A (100)-oriented film of TaLaGe (around 8 Å in thickness, indices relative to the ordered structure's axes, outermost La exchanged for Y) was studied in r2SCAN meta-GGA, where its work function Φ equals 3.8 eV.